DFT results

formula & symmetry & case & functional & remark & result \\
\hline
LuLaO$_2$(11$\bar{2}$0) & R$\bar{3}$m & thickness t = 10.1 Å & WC & - & density of states within about 0.2 eV of the Fermi level 0.442 states/eV per atom \\
ZrCuGe(0 0 1) & Pnma & thickness t = 7.3 Å & HSE06 & - & density of states within about 0.2 eV of the Fermi level 0.516 states/eV per atom \\
Mg$_2$LaPd(0 0 1) & Cmcm & thickness t = 12.4 Å & optB88-vdW & - & density of states within about 0.2 eV of the Fermi level 0.498 states/eV per atom \\
CaPdNiP2 & - & (100) film, about 8 Å thick & HISS+SOC & - & density of states within about 0.2 eV of the Fermi level 0.277 states/eV per atom \\
LaPdSb$_2$ & - & thin (100)-oriented layer, thickness ~9 Å, Sn replacing the outermost Sb atoms & HSE06 & doubtful & density of states within about 0.2 eV of the Fermi level 0.355 states/eV per atom \\
CoPtNi$_2$(1 0 0) & I4/mmm & thickness t = 7.2 Å & HSE06 & - & density of states within about 0.2 eV of the Fermi level 0.250 states/eV per atom; spin polarisation near the Fermi level -37.78 %; largest spin moment on one atom 2.346 μB \\
ScTi2Fe3 & P4/mmm & - & LDA & - & density of states within about 0.2 eV of the Fermi level 0.793 states/eV per atom \\
Nb$_2$Pt(1 0 1) & I4/mcm & thickness t = 8.0 Å & r2SCAN & - & density of states within about 0.2 eV of the Fermi level 0.905 states/eV per atom \\
Ti5FeN6 & C2/m & (010) surface, 8.9 Å film & PBEsol & not the ground state & density of states within about 0.2 eV of the Fermi level 0.491 states/eV per atom; spin polarisation near the Fermi level 4.55 %; largest spin moment on one atom 2.474 μB \\
L21 HfNi$_2$Al(1 1 0) & - & thickness t = 4.3 Å & HSE12s+SOC & - & density of states within about 0.2 eV of the Fermi level 0.777 states/eV per atom \\
Ti$_2$IrSi$_2$(1 0 0) & P4/mbm & thickness t = 9.1 Å & PBEsol & - & density of states within about 0.2 eV of the Fermi level 0.525 states/eV per atom \\
CaY$_2$Zn$_2$(1 0 0) & P4/mbm & thickness t = 12.3 Å & LDA & - & density of states within about 0.2 eV of the Fermi level 1.202 states/eV per atom \\